SrPbWO6 (P312) by PET-OMat-S (machine-learned potential) (remark: without LO-TO splitting) -> top optical phonon 723 cm-1